DFT results

low-density amorphous structure of InGaZnO4 at 5.53 grams per cubic centimetre, Ga atom (bonded to 4 O at 1.82 to 1.89 Å), defect-free, quenched sample 7 by r2SCAN (remark: such values missed their lab check; a learned potential made the glass) => ⁷¹Ga NMR quadrupolar coupling parameter C_Q 14.0 MHz, electric field gradient asymmetry parameter 0.61